Y<sub>4</sub>As<sub>3</sub>N [Pm-3m]
functional: HSE12
remark: doubtful: the cell and its end members may not have kept one structure
energy of mixing from YN and YAs in the Fm-3m structure: 333.0 meV/atom